DFT results

GaAs, Mo_Ga defect, total magnetization (μB): 1 for q = 0, 0 for q = -1 by r²SCAN + one-dimensional multiphonon theory with HSE06 coupling (remark: the spin is unsure; one charge would lose its carrier to a band; other routes probably dominate; depends on where the coupling is taken; such values missed their lab check badly, and real capture can be far faster) => σn(T = 300 K) for direct multiphonon capture of an electron at a defect of charge 0 1.2e-22 cm²
4H-SiC [P6_3mc], Va_C–Ge_Si complex, Si_h–C_k site pair, total magnetization 0 μ_B (q = +2) and 1 μ_B (q = +1) by r²SCAN + one-dimensional multiphonon theory with HSE06 coupling (remark: such values missed their lab check badly, and real capture can be far faster) => direct non-radiative multiphonon capture cross-section for holes at room temperature, defect initially in charge state +1 1.2e-19 cm²
bixbyite In2O3, Va_In–Mo_In complex, on In bonded to 6 O at 2.18 Å on average and In bonded to 6 O at 2.19 Å on average, magnetization 1 μB per cell at charge +1 and 0 μB per cell at charge 0 by HISS + one-dimensional multiphonon theory with HSE06 coupling (remark: one charge is never the lowest (negative U); other routes probably dominate; such values missed their lab check badly, and real capture can be far faster) => σn(T = 300 K) for direct multiphonon capture of an electron at a defect of charge +1 4e-15 cm²
rutile GeO2 [P4_2/mnm], Sc_Ge defect, total magnetization (μB): 1 for q = 0, 0 for q = -1 by HISS + one-dimensional multiphonon theory with HSE06 coupling (remark: from an extrapolated curve; near or past the s-wave limit, so it only shows fast capture; such values missed their lab check badly, and real capture can be far faster) => direct non-radiative multiphonon capture cross-section for holes at room temperature, defect initially in charge state -1 4.2e-13 cm²
AlN, Cr_Al defect, total magnetization (μB): 1 for q = +2, 2 for q = +1 by r²SCAN + one-dimensional multiphonon theory with HSE06 coupling (remark: depends on where the coupling is taken; such values missed their lab check badly, and real capture can be far faster) => direct non-radiative multiphonon capture cross-section for holes at room temperature, defect initially in charge state +1 5.1e-24 cm²
β-Si3N4, Ge_Si–Ge_Si complex, total magnetization (μB): 0 for q = 0, 1 for q = -1 by HSE06 + one-dimensional multiphonon theory (remark: one charge is never the lowest (negative U); the pair isn't bound at some charges; from an extrapolated curve; such values missed their lab check badly, and real capture can be far faster) => σn(T = 300 K) for direct multiphonon capture of an electron at a defect of charge 0 5.7e-18 cm², σn(T = 150 K) for direct multiphonon capture of an electron at a defect of charge 0 5.4e-20 cm², σn(T = 450 K) for direct multiphonon capture of an electron at a defect of charge 0 5.1e-17 cm², direct multiphonon electron capture coefficient at room temperature for the defect in charge state 0 7.8e-11 cm³/s, local Arrhenius activation energy of the electron-capture cross-section σn at about 300 K, trap charge 0 before capture 0.16 eV
MgO, O_i defect, total magnetization (μB): 0 for q = 0, 1 for q = -1 by DD-r²SCAN + one-dimensional multiphonon theory with HSE06 coupling (remark: a lower electronic state was found; one charge is never the lowest (negative U); from an extrapolated curve; other routes probably dominate; such values missed their lab check badly, and real capture can be far faster) => σn(T = 300 K) for direct multiphonon capture of an electron at a defect of charge 0 1.2e-21 cm²
alpha-Al2O3 [R-3c], Co on Al's site, net spin 2 μB at charge 0 and 3 μB at charge -1, in a metastable form at charge 0 by DD-r²SCAN + one-dimensional multiphonon theory with HSE06 coupling (remark: a lower electronic state was found; from an extrapolated curve; other routes probably dominate; such values missed their lab check badly, and real capture can be far faster) => direct non-radiative multiphonon capture cross-section for holes at room temperature, defect initially in charge state -1 5.8e-21 cm²
anatase TiO2, vanadium at the titanium position, total magnetization (μB): 1 for q = 0, 2 for q = -1 by r²SCAN + one-dimensional multiphonon theory with HSE06 coupling (remark: the host also self-traps holes; from an extrapolated curve; other routes probably dominate; depends on where the coupling is taken; such values missed their lab check badly, and real capture can be far faster) => direct non-radiative multiphonon capture cross-section for holes at room temperature, defect initially in charge state -1 2.4e-23 cm²
alpha-quartz SiO2, Ge_Si–B_Si complex, total spin moment of 1 μB in the -2 charge state and 0 μB in the -3 charge state, with a metastable structure in the -2 charge state by HISS + one-dimensional multiphonon theory with HSE06 coupling (remark: it has rearranged away from the named sites; one charge is never the lowest (negative U); the pair isn't bound at some charges; an unsure charge correction; the repulsion is overstated; such values missed their lab check badly, and real capture can be far faster) => σn(T = 300 K) for direct multiphonon capture of an electron at a defect of charge -2 1e-24 cm²
GaN, Zn_Ga–Li_Ga complex, total spin moment of 1 μB in the 0 charge state and 2 μB in the -1 charge state, with a metastable structure in the -1 charge state by r²SCAN + one-dimensional multiphonon theory with HSE06 coupling (remark: the spin is unsure; such values missed their lab check badly, and real capture can be far faster) => σn(T = 300 K) for direct multiphonon capture of an electron at a defect of charge 0 1.4e-16 cm²
monoclinic HfO2, W_i defect, total magnetization (μB): 1 for q = -1, 0 for q = -2 by HSE06 + one-dimensional multiphonon theory (remark: the carrier changes its orbital on the way; such values missed their lab check badly, and real capture can be far faster) => σn(T = 300 K) for direct multiphonon capture of an electron at a defect of charge -1 2.9e-17 cm², σn(T = 150 K) for direct multiphonon capture of an electron at a defect of charge -1 2.9e-18 cm², σn(T = 450 K) for direct multiphonon capture of an electron at a defect of charge -1 8.2e-17 cm², direct multiphonon electron capture coefficient at room temperature for the defect in charge state -1 2.7e-10 cm³/s, local Arrhenius activation energy of the electron-capture cross-section σn at about 300 K, trap charge -1 before capture 0.07 eV